DFT results

Q: What does PBE give for hexagonal lanthanum antimonide (La₅Sb₃) (P6₃/mcm)?
A: The average DOS within approximately ±0.4 eV of the Fermi level is 1.044 states/eV per atom.

Task: estimate the optB88-vdW result for orthorhombic GeNbSiTi (Pmmm) (at 2.5 GPa).
Answer: atomic volume 16 Å³ per atom